AgAsCa (I4/mmm) by HSE06 -> mean density of states in a window of roughly ±0.2 eV centred on EF 0.226 states/eV per atom
Al2Ba2Cu (R-3m) by PBEsol -> mean density of states in a window of roughly ±0.2 eV centred on EF 0.884 states/eV per atom, elastic stiffness constant C11 71.96 GPa, elastic stiffness constant C12 19.76 GPa, elastic stiffness constant C13 2.22 GPa, elastic stiffness constant C33 29.96 GPa, elastic stiffness constant C44 -6.53 GPa
Mn2NbSc (P4/mmm) by LDA -> mean density of states in a window of roughly ±0.2 eV centred on EF 1.295 states/eV per atom, mean Fermi speed 2.085 10⁵ m/s, spin polarisation of the electronic states near the Fermi level -54.69 %, largest atomic spin magnetic moment 1.293 μ_B
MoTaW2 (Immm), at a pressure of 8 GPa by TM -> mean density of states in a window of roughly ±0.2 eV centred on EF 0.378 states/eV per atom, mean Fermi speed 7.869 10⁵ m/s
CsS2V (C2/c), lattice fixed to that of CsVSe2 by PBEsol -> mean density of states in a window of roughly ±0.2 eV centred on EF 0.605 states/eV per atom, spin polarisation of the electronic states near the Fermi level -57.91 %, largest atomic spin magnetic moment 0.389 μ_B
ClCsO2Rb (Cm) by HSEsol+SOC -> mean density of states in a window of roughly ±0.2 eV centred on EF 0.848 states/eV per atom
Ta5W (P4/mmm) by PBEsol -> mean density of states in a window of roughly ±0.2 eV centred on EF 1.126 states/eV per atom, free-carrier plasma energy averaged over all directions 7.668 eV, ħω_p,ab 8.266 eV, c-axis Drude plasma frequency 6.302 eV, directionally averaged resistivity–mean free path product 5.307 10⁻¹⁶ Ω m², basal-plane ρλ 4.493 10⁻¹⁶ Ω m²
InRh2Ta2 (I4/mmm) by r2SCAN+SOC -> mean density of states in a window of roughly ±0.2 eV centred on EF 0.688 states/eV per atom
AlCo2Si2 (P-3m1) by rSCAN -> mean density of states in a window of roughly ±0.2 eV centred on EF 0.287 states/eV per atom
In3BP3Sb (P3m1), on the lattice of Ga3BP3Sb by TPSS -> mean density of states in a window of roughly ±0.2 eV centred on EF 0.210 states/eV per atom
Cu3Ir4 (R3) by LDA -> mean density of states in a window of roughly ±0.2 eV centred on EF 0.979 states/eV per atom
MgNZr3 (Pmmm) by LDA -> mean density of states in a window of roughly ±0.2 eV centred on EF 0.592 states/eV per atom
HfIrPdSc (F-43m) by LDA -> mean density of states in a window of roughly ±0.2 eV centred on EF 0.701 states/eV per atom, mean Fermi speed 4.550 10⁵ m/s
Cd3Ge2Si2Sr2Zn (C2) by HISS -> mean density of states in a window of roughly ±0.2 eV centred on EF 0.158 states/eV per atom
In4NP2Sb (P3m1) by LDA -> mean density of states in a window of roughly ±0.2 eV centred on EF 0.102 states/eV per atom
TaTi2W3 (P4/mmm) by HSE06 -> mean density of states in a window of roughly ±0.2 eV centred on EF 1.141 states/eV per atom
BCu3Mg (Amm2) by HSE06 -> mean density of states in a window of roughly ±0.2 eV centred on EF 0.271 states/eV per atom
HfMgN4Sc2 (P2/m), uniaxial [100] strain of +3% by optB88-vdW -> mean density of states in a window of roughly ±0.2 eV centred on EF 0.034 states/eV per atom
AuGaMg4 (I422), lattice fixed to that of Mg4CuGa by HSE06 -> mean density of states in a window of roughly ±0.2 eV centred on EF 0.327 states/eV per atom
CGaW2 (R3m), ε_biax = +2.4% in the (0001) plane, all other strains zero by rMS-RPBEl -> mean density of states in a window of roughly ±0.2 eV centred on EF 0.635 states/eV per atom, mean Fermi speed 4.815 10⁵ m/s, E(ε) − E(0) 19.80 meV per atom, average in-plane stress (σxx + σyy)/2 (tensile > 0) 9.106 GPa
TiPt2Ni (P4/mmm), on the lattice of ZrPt2Ni by WC -> mean density of states in a window of roughly ±0.2 eV centred on EF 0.455 states/eV per atom, mean Fermi speed 2.160 10⁵ m/s, largest atomic spin magnetic moment 0.000 μ_B
CdCu2SSnTe3 (Cm) by PBEsol -> mean density of states in a window of roughly ±0.2 eV centred on EF 0.055 states/eV per atom, polycrystalline shear modulus in the Voigt-Reuss-Hill approximation 20.58 GPa, modulus of elasticity (Hill average) 54.99 GPa, Poisson's ratio νH in the Hill approximation 0.336, longitudinal wave velocity of the polycrystalline aggregate 3.742 km/s, speed of sound (shear waves, polycrystal) 1.861 km/s
Pt2CuIn (Fm-3m) by BEEF-vdW -> mean density of states in a window of roughly ±0.2 eV centred on EF 0.459 states/eV per atom, mean Fermi speed 7.351 10⁵ m/s
Nb2PdSi2 (Immm), uniaxial [100] strain of +0.75% by HSE12s -> mean density of states in a window of roughly ±0.2 eV centred on EF 0.224 states/eV per atom, E(ε) − E(0) 0.649 meV per atom, uniaxial stress (tension positive) 1.884 GPa